InGaZnO4 (P2/m), Sn_Ga-O_i pair, Ga and Zn ordered in rows, charge 0, spin 1/2, about C1 symmetry, nucleus: In with 6 O at 2.14 to 2.22 Å, 4.04 Å from the atom with the most spin
functional: PBEsol on HSE06 geometries
remark: this charge is never the stable one
e²Qq/h of ¹¹⁵In: 155 MHz
spin density integrated over the atom's Voronoi cell: 0.002 electrons

monoclinic P21/c ZrO2 co-doped with Y (12.5%) and W (6.25%) on the cation sublattice, fully relaxed Zr26Y4W2O64 supercell, one special quasi-random structure
functional: PBEsol
remark: not checked against measurements
one third of the trace of the optical dielectric tensor: 5.34